Computed values

## Ba6Nb2O11 (P1)
r²SCAN results
heat of formation: -3.08 eV/atom